Computed values

Crystal, Space group, observed, Theory, Result
MnRuCl₆, C2, -, r²SCAN+rVV10, calculated E_gap 0.0 eV
Cs₂CaYBr₆, R3m, -, r2SCAN meta-GGA, calculated lowest direct bandgap 0.86 eV
KNi₂AlO₆, P3̄1m, -, r²SCAN+rVV10, G 38 GPa; modulus of elasticity 97 GPa
Cs₂NiFeO₄, P1̄, -, r²SCAN+U, V/N 18 Å^3/atom
TbNiH3, Cmcm, -, GGA-PBE, ΔE_f -0.5 eV per atom
GaTeI, P3m1, -, r²SCAN with spin-orbit coupling, valence-band-edge valley splitting calculated with r²SCAN 0.000 meV
BiTeF, R-3m, -, r²SCAN+rVV10, magnetic moment per atom 0.0 μ_B/atom
Li₂ZnIn₂S₅, P1̄, -, r2SCAN meta-GGA, magnetic moment per atom 0.0 μ_B/atom
Rb₂BaOs₂O₇, I4/mmm, -, r2SCAN meta-GGA, V/N 15 Å^3/atom
lutetium tantalate (LuTaO₄), I4₁/a, LuTaO4 (phase not stated): density 9.75 g/cm³, r2SCAN meta-GGA, density 9.80 g/cm^3; energy above the lowest-energy combination of other phases 14 meV atom⁻¹; E_coh per atom 7.45 eV per atom
Mg₃Fe₉Ti₄O₂₄, P1, -, r²SCAN+U, density 4.66 g/cm^3; energy above the lowest-energy combination of other phases 45 meV atom⁻¹
(BrCl)(ICl), Aem2, -, r²SCAN+D4, ΔE_f -0.1 eV per atom
GdNiGa₄, Cmcm, -, r²SCAN+rVV10, largest atom-resolved magnetic moment 7.06 μB; magnetization 0.00 T; absolute DOS spin polarization at E_F 0.0 %; energy by which FM order is favored over the best competing order -8 meV per magnetic atom
Sr₂Mn₂O₅, Pbam, -, r²SCAN+U fit to orders, width of the magnon spectrum from mapping the energies of magnetic orders onto a spin model 100 meV; θ_CW (fit to energies of magnetic configurations) 57 K; spin-wave velocity v_sw from exchange constants fitted to different magnetic orders 16.2 km s⁻¹; molecular-field Néel point (fit to ordered spin states) 499 K
Na₂BaSnS₄, I4̄2m, -, r²SCAN+rVV10, magnetic moment per atom 0.0 μ_B/atom
Mn₄AsCl₅, P1̄, -, r²SCAN+U+rVV10, ΔE_f -1.2 eV per atom